DFT results

HSE06 run on C substituting for Si near the interface of nitrided SiO2 with 4H-SiC(11-20), in 4H-SiC at 2.3 Å from interface 1, a (3C, 1N)-coordinated site (remark: one site in one model; this method missed its lab check) finished: effective electron correlation energy, U_eff, of the defect in charge state 0 = 3.74 eV, effective electron correlation energy, U_eff, of the defect in charge state -1 = -0.08 eV